DFT results

Q: What does DFT (LDA) give for TaW2MoSe8 [P3m1] (-3.6% biaxial strain in the (0001) plane)?
A: The density of states within about 0.4 eV of the Fermi energy is 0.257 states/eV per atom.